Computed values

[r²SCAN] non-crystalline InGaZnO₄ formed by cooling at 270 kelvin per picosecond, In atom (with a share of the trapped electrons; neighbours O at 2.13, 2.21, 2.25, 2.55 and 2.56 Å; nearest metal Ga at 2.62 Å; 2.05 Å from the defect) at an O vacancy holding one H (charge -1; as H on metal; the missing O was bonded to 1 In, 1 Ga and 2 Zn; nearest metals Zn at 1.8 Å, In at 2.0 Å, Ga at 2.2 Å, Zn at 2.3 Å and In at 3.4 Å) (remark: not checked against measurements; a learned potential made the glass; it may ionize in a larger cell; metals trap two of the electrons, and in HSE06 such forms are almost never as stable as charge +1; includes a lasting rearrangement of the glass; without the cell's charged background, about 0.2 eV higher per unit of positive charge; with the core hole its sign may differ): In 1s binding energy shift in the initial-state approximation, relative to the In mean in the pristine film = -0.17 eV, In 1s binding energy shift in the initial-state approximation, relative to the same atom without the defect = -0.04 eV
[r²SCAN] In-Ga-O in the amorphous phase (In:Ga at. ratio 3:1), In atom (bonded to 6 O; to 5 O without the defect; 2.67 Å from the defect) at interstitial H (charge +1; as a hydroxyl; nearest metals In at 2.6 Å, In at 2.7 Å, In at 2.8 Å, In at 2.9 Å and In at 3.0 Å) (remark: not checked against measurements; a learned potential made the glass; includes a lasting rearrangement of the glass; without the cell's charged background, about 0.2 eV higher per unit of positive charge; with the core hole its sign may differ): In 1s binding energy shift in the initial-state approximation, relative to the In mean in the pristine film = 0.25 eV, In 1s binding energy shift in the initial-state approximation, relative to the same atom without the defect = 0.19 eV